Computed values

| crystal | space group | case | theory | remark | result |
|---|---|---|---|---|---|
| Bi₄Au₃La₃ | I-43d | (110) surface plane, a half layer of Bi termination above LaAu | r2SCAN+rVV10 | - | change in distance of the outermost Bi atoms from the slab midplane on relaxation 0.02 angstrom |
| Sn₃Ba₄O₁₀ | I4/mmm | (100) surface plane, Sn3Ba4O10 termination above Sn3Ba4O10 | r²SCAN | - | change in distance of the outermost Ba atoms from the slab midplane on relaxation -0.13 angstrom; change in distance of the outermost Sn atoms from the slab midplane on relaxation -0.06 angstrom |
| V₄CaO₆ | Cmcm | (010) surface plane, 2 O termination above O | r²SCAN | - | change in distance of the outermost O atoms from the slab midplane on relaxation -0.23 angstrom |
| HfAgF₅ | Immm | (001) surface plane, F termination above AgHfF₃ | r²SCAN | - | change in distance of the outermost F atoms from the slab midplane on relaxation -0.01 angstrom |
| rock-salt SrTe | Fm-3m | (100) surface, ending in SrTe over SrTe | r2SCAN+rVV10 | - | change in distance of the outermost Sr atoms from the slab midplane on relaxation -0.09 angstrom; change in distance of the outermost Te atoms from the slab midplane on relaxation 0.06 angstrom |
| ruthenium monosilicide | Immm | (110) surface plane, Si termination above 2 Ru | r²SCAN | - | change in distance of the outermost Si atoms from the slab midplane on relaxation -0.12 angstrom |
| Ba2VN3 | Cmce | (010) surface, ending in Ba over N | r²SCAN | - | change in distance of the outermost Ba atoms from the slab midplane on relaxation -0.16 angstrom |
| BaGa4Se7 | Pc | (010) surface, ending in half a plane of Se over BaGaSe | r2SCAN+rVV10 | - | change in distance of the outermost Se atoms from the slab midplane on relaxation 0.02 angstrom |
| InNb₆Sb | Pm-3 | (100) surface plane, a half layer of Nb₂Sb termination above Nb | r²SCAN | - | change in distance of the outermost Nb atoms from the slab midplane on relaxation -0.34 angstrom; change in distance of the outermost Sb atoms from the slab midplane on relaxation -0.03 angstrom |
| In₂CuAsS₂ | I-4m2 | (001) surface plane, a half layer of Cu termination above S | r²SCAN | - | change in distance of the outermost Cu atoms from the slab midplane on relaxation -1.04 angstrom |
| HfRh | Pm-3m | (110) surface, ending in HfRh over HfRh | r²SCAN | - | change in distance of the outermost Hf atoms from the slab midplane on relaxation 0.03 angstrom; change in distance of the outermost Rh atoms from the slab midplane on relaxation -0.23 angstrom |
| GaCuMg₄ | I422 | (100) surface plane, a half layer of CuGa termination above 2 Mg | r²SCAN | - | change in distance of the outermost Cu atoms from the slab midplane on relaxation -0.39 angstrom; change in distance of the outermost Ga atoms from the slab midplane on relaxation -0.16 angstrom |
| palladium thiophosphate | P-3m1 | (0001) surface plane, S termination above P | r2SCAN+rVV10 | - | change in distance of the outermost S atoms from the slab midplane on relaxation 0.00 angstrom |
| In₂Pt₃ | P6₃/mmc | (10-11) surface plane, PtIn termination above In2Pt3 | r²SCAN | - | change in distance of the outermost In atoms from the slab midplane on relaxation -0.11 angstrom; change in distance of the outermost Pt atoms from the slab midplane on relaxation -0.28 angstrom |
| palladium tetrafluoride | Fdd2 | (010) surface plane, a half layer of F termination above a half layer of F and Pd | r²SCAN | The electron affinity lies outside the usual range, so it may be wrong | change in distance of the outermost F atoms from the slab midplane on relaxation -0.49 angstrom |
| MgZrN2 | I41/amd | (100) surface, ending in MgZrN2 over MgZrN2 | r²SCAN | - | change in distance of the outermost Mg atoms from the slab midplane on relaxation -0.04 angstrom; change in distance of the outermost Zr atoms from the slab midplane on relaxation -0.08 angstrom; change in distance of the outermost N atoms from the slab midplane on relaxation -0.03 angstrom |
| Zn₃Au₂Rh | P4/mmm | (001) surface plane, a half layer of Zn termination above Au, Zn and Rh | r²SCAN | - | change in distance of the outermost Zn atoms from the slab midplane on relaxation -0.39 angstrom |
| Rh₂SrB₂ | Fddd | (111) surface plane, Sr termination above B | r²SCAN | - | change in distance of the outermost Sr atoms from the slab midplane on relaxation 0.12 angstrom |
| YVO4 | Cmcm | (001) surface, ending in half a plane of Y over O | r²SCAN | - | change in distance of the outermost Y atoms from the slab midplane on relaxation -0.36 angstrom |
| Ag2CdGeS4 | Pna21 | (110) surface, ending in S over Ag3GeS | r²SCAN | - | change in distance of the outermost S atoms from the slab midplane on relaxation 0.32 angstrom |
| Dy₂O₂CN₂ | P-3m1 | (10-10) surface plane, a half layer of CN₂ termination above DyO | r²SCAN | - | change in distance of the outermost C atoms from the slab midplane on relaxation -0.25 angstrom |
| Sr2BN2I | P21/m | (10-1) surface, ending in 2 I over Sr | r²SCAN | - | change in distance of the outermost I atoms from the slab midplane on relaxation -0.10 angstrom |
| Ag₆SiF₁₂ | R-3 | (0001) surface plane, 3 F termination above 3 F and 3 Ag | r²SCAN | - | change in distance of the outermost F atoms from the slab midplane on relaxation -0.10 angstrom |
| rutile-type iridium dioxide | - | (110) surface plane, O termination above Ir₂O₂ | r²SCAN | - | change in distance of the outermost O atoms from the slab midplane on relaxation -0.01 angstrom |
| Au₂La₅ | C2/c | (100) surface plane, a half layer of La termination above La and Au | r²SCAN | - | change in distance of the outermost La atoms from the slab midplane on relaxation -0.88 angstrom |
| cubic lead magnesium tungstate | - | (210) surface plane, a half layer of Pb₂O₂ termination above MgWO₄ | r²SCAN | - | change in distance of the outermost O atoms from the slab midplane on relaxation 0.58 angstrom; change in distance of the outermost Pb atoms from the slab midplane on relaxation -0.24 angstrom |
| monoclinic Ta₆S | - | (100) surface plane, Ta termination above Ta and TaS | r²SCAN | - | change in distance of the outermost Ta atoms from the slab midplane on relaxation -0.29 angstrom |
| HgCdTe2 | R3m | (11-20) surface, ending in HgCdTe2 over HgCdTe2 | r2SCAN+rVV10 | - | change in distance of the outermost Cd atoms from the slab midplane on relaxation -0.62 angstrom; change in distance of the outermost Te atoms from the slab midplane on relaxation 0.24 angstrom; change in distance of the outermost Hg atoms from the slab midplane on relaxation -0.63 angstrom |
| Al₃Co₂Fe | P4/mmm | (100) surface plane, a half layer of Al termination above FeCo₂ | r²SCAN | - | change in distance of the outermost Al atoms from the slab midplane on relaxation -0.12 angstrom |
| FeMn₂Sr₈N₈ | C2/m | (010) surface plane, FeMn2Sr8N8 termination above FeMn2Sr8N8 | r²SCAN | - | change in distance of the outermost N atoms from the slab midplane on relaxation -0.10 angstrom; change in distance of the outermost Mn atoms from the slab midplane on relaxation -0.13 angstrom; change in distance of the outermost Fe atoms from the slab midplane on relaxation -0.07 angstrom |
| PtRh₃Y₂ | R-3m | (10-11) surface plane, a half layer of Rh termination above Y | r²SCAN | - | change in distance of the outermost Rh atoms from the slab midplane on relaxation -0.05 angstrom |
| YRu2P2 | I4/mmm | (103) surface, ending in Ru over P | r²SCAN | - | change in distance of the outermost Ru atoms from the slab midplane on relaxation -0.21 angstrom |